Simulation summary

Crystal, Space group, Case, Theory, Result
ordered Ta₀.₅Nb₀.₅Cr₂, F-43m, constrained to the HfNbCr₄ lattice, r2SCAN, average nearest-neighbor distance ⟨dNN⟩ 2.610 Å; average of the 16 shortest interatomic distances from the Ta site 2.926 Å
NaGaAs, C2/m, [001]–[010] shear strain: +3.38%, HSE06, average nearest-neighbor distance ⟨dNN⟩ 2.659 Å; shortest center-to-vertex distance in the Ga coordination polyhedron 2.516 Å; longest Ga–neighbour distance in the first coordination sphere 2.612 Å
Sr4AsBiO, I4mm, on the lattice of Sr4PBiO, r2SCAN, average nearest-neighbor distance ⟨dNN⟩ 2.776 Å; average of the 13 shortest interatomic distances from the As site 3.542 Å
monoclinic Cu2GeS3, Cc, "+1.5% biaxial strain in the (001) plane, other dimensions held", r2SCAN, average nearest-neighbor distance ⟨dNN⟩ 2.268 Å; shortest center-to-vertex distance in the Ge coordination polyhedron 2.227 Å; longest Ge–neighbour distance in the first coordination sphere 2.361 Å
TaW₃, Immm, "+2% equibiaxial strain in (001), other strain components zero", r2SCAN, average nearest-neighbor distance ⟨dNN⟩ 2.774 Å; shortest center-to-vertex distance in the Ta coordination polyhedron 2.817 Å; longest Ta–neighbour distance in the first coordination sphere 2.821 Å
Hg₃SSeTe, Cm, constrained to the Cd₃SSeTe lattice, r2SCAN, average nearest-neighbor distance ⟨dNN⟩ 2.617 Å; average of the 4 shortest interatomic distances from the Hg site 2.682 Å
NaFeS₃, R-3, "+2% equibiaxial strain in (0001), other strain components zero", r2SCAN, average nearest-neighbor distance ⟨dNN⟩ 2.368 Å; shortest center-to-vertex distance in the Na coordination polyhedron 2.933 Å; longest Na–neighbour distance in the first coordination sphere 3.425 Å
SrPb₅Te₆, C2/m, constrained to the SrCa₅Te₆ lattice, HSE06, average nearest-neighbor distance ⟨dNN⟩ 3.200 Å; average of the 6 shortest interatomic distances from the Pb site 3.210 Å
Ba4N2HI, R-3m, "+2.25% uniaxial strain along [0001], other dimensions held", r2SCAN, average nearest-neighbor distance ⟨dNN⟩ 2.949 Å; shortest center-to-vertex distance in the I coordination polyhedron 3.680 Å; longest I–neighbour distance in the first coordination sphere 3.680 Å
Fe₃GaZn₂, P6/mmm, constrained to the Fe₃GaSn₂ lattice, r2SCAN, average nearest-neighbor distance ⟨dNN⟩ 2.609 Å; average of the 9 shortest interatomic distances from the Zn site 2.785 Å
VTiSiC3, P3m1, +1.2% shear strain between [11-20] and [1-100], r2SCAN, average nearest-neighbor distance ⟨dNN⟩ 1.922 Å; shortest center-to-vertex distance in the Ti coordination polyhedron 1.999 Å; longest Ti–neighbour distance in the first coordination sphere 2.111 Å
Ti₃V₃Al₂C₄, P-3m1, constrained to the Ti₃Ta₃Al₂C₄ lattice, r2SCAN, average nearest-neighbor distance ⟨dNN⟩ 2.226 Å; V-site bond distance averaged over the first neighbor shell 2.106 Å